formula & symmetry & method & result \\
\hline
orthorhombic CoCu$_2$Sc$_4$ & Cmmm & DFT-r2SCAN & bare plasma frequency ω$_{pl}$ 3.07 eV; rms electron group velocity at E$_F$ 3.74 ×10⁵ m/s; product of electrical resistivity ρ and carrier mean free path λ 20.6 ×10⁻¹⁶ Ω m²; smallest intraband plasma frequency 2.52 eV; largest intraband plasma frequency 3.91 eV; resistivity × MFP along the best axis 14.7 ×10⁻¹⁶ Ω m² \\
orthorhombic Au$_2$La$_4$N & Cmce & DFT-r2SCAN & bare plasma frequency ω$_{pl}$ 2.46 eV; rms electron group velocity at E$_F$ 3.11 ×10⁵ m/s; product of electrical resistivity ρ and carrier mean free path λ 27.5 ×10⁻¹⁶ Ω m²; smallest intraband plasma frequency 1.29 eV; largest intraband plasma frequency 3.10 eV; resistivity × MFP along the best axis 17.8 ×10⁻¹⁶ Ω m² \\
SrRh6GeSb3 & P-6m2 & DFT-r2SCAN & bare plasma frequency ω$_{pl}$ 3.09 eV; rms electron group velocity at E$_F$ 3.76 ×10⁵ m/s; product of electrical resistivity ρ and carrier mean free path λ 21.0 ×10⁻¹⁶ Ω m²; smallest intraband plasma frequency 2.91 eV; largest intraband plasma frequency 3.17 eV; resistivity × MFP along the best axis 19.8 ×10⁻¹⁶ Ω m² \\
MoCrRh2 & I4/mmm & DFT-r2SCAN & bare plasma frequency ω$_{pl}$ 5.01 eV; rms electron group velocity at E$_F$ 3.87 ×10⁵ m/s; product of electrical resistivity ρ and carrier mean free path λ 8.93 ×10⁻¹⁶ Ω m²; smallest intraband plasma frequency 4.39 eV; largest intraband plasma frequency 5.30 eV; resistivity × MFP along the best axis 8.02 ×10⁻¹⁶ Ω m² \\
MgFe4Sn6 & I-42m & DFT-r2SCAN & bare plasma frequency ω$_{pl}$ 2.00 eV; rms electron group velocity at E$_F$ 2.73 ×10⁵ m/s; product of electrical resistivity ρ and carrier mean free path λ 35.9 ×10⁻¹⁶ Ω m²; smallest intraband plasma frequency 1.58 eV; largest intraband plasma frequency 2.18 eV; resistivity × MFP along the best axis 30.8 ×10⁻¹⁶ Ω m² \\
cubic Hg$_2$MgY & Fm$\bar{3}$m & DFT-r2SCAN & bare plasma frequency ω$_{pl}$ 5.88 eV; rms electron group velocity at E$_F$ 10.2 ×10⁵ m/s; product of electrical resistivity ρ and carrier mean free path λ 14.6 ×10⁻¹⁶ Ω m² \\
CaLa4Bi5 & Immm & r2SCAN+rVV10 & bare plasma frequency ω$_{pl}$ 2.20 eV; rms electron group velocity at E$_F$ 3.81 ×10⁵ m/s; product of electrical resistivity ρ and carrier mean free path λ 42.5 ×10⁻¹⁶ Ω m²; smallest intraband plasma frequency 1.87 eV; largest intraband plasma frequency 2.36 eV; resistivity × MFP along the best axis 37.1 ×10⁻¹⁶ Ω m² \\
Ti8C3ON3 & R-3m & DFT-r2SCAN & bare plasma frequency ω$_{pl}$ 3.87 eV; rms electron group velocity at E$_F$ 3.13 ×10⁵ m/s; product of electrical resistivity ρ and carrier mean free path λ 11.5 ×10⁻¹⁶ Ω m²; smallest intraband plasma frequency 3.68 eV; largest intraband plasma frequency 3.96 eV; resistivity × MFP along the best axis 11.1 ×10⁻¹⁶ Ω m² \\
rhombohedral AgAu$_2$RhSc$_4$ & R$\bar{3}$m & DFT-r2SCAN & bare plasma frequency ω$_{pl}$ 4.92 eV; rms electron group velocity at E$_F$ 4.99 ×10⁵ m/s; product of electrical resistivity ρ and carrier mean free path λ 10.9 ×10⁻¹⁶ Ω m²; smallest intraband plasma frequency 4.57 eV; largest intraband plasma frequency 5.08 eV; resistivity × MFP along the best axis 10.2 ×10⁻¹⁶ Ω m² \\
rhombohedral Cu$_5$Sc$_2$Zn$_{12}$ & R$\bar{3}$m & DFT-r2SCAN & bare plasma frequency ω$_{pl}$ 4.45 eV; rms electron group velocity at E$_F$ 5.52 ×10⁵ m/s; product of electrical resistivity ρ and carrier mean free path λ 14.8 ×10⁻¹⁶ Ω m²; smallest intraband plasma frequency 4.15 eV; largest intraband plasma frequency 4.98 eV; resistivity × MFP along the best axis 11.8 ×10⁻¹⁶ Ω m² \\
rhombohedral Al$_9$Pt$_3$Sr & R32 & DFT-r2SCAN & bare plasma frequency ω$_{pl}$ 3.31 eV; rms electron group velocity at E$_F$ 5.79 ×10⁵ m/s; product of electrical resistivity ρ and carrier mean free path λ 29.2 ×10⁻¹⁶ Ω m²; smallest intraband plasma frequency 2.21 eV; largest intraband plasma frequency 3.74 eV; resistivity × MFP along the best axis 23.6 ×10⁻¹⁶ Ω m² \\
Sr4CrTa3O12 & Im-3m & r2SCAN+U & bare plasma frequency ω$_{pl}$ 2.72 eV; rms electron group velocity at E$_F$ 4.49 ×10⁵ m/s; product of electrical resistivity ρ and carrier mean free path λ 31.7 ×10⁻¹⁶ Ω m²; spin polarization P of the electric current -100 % \\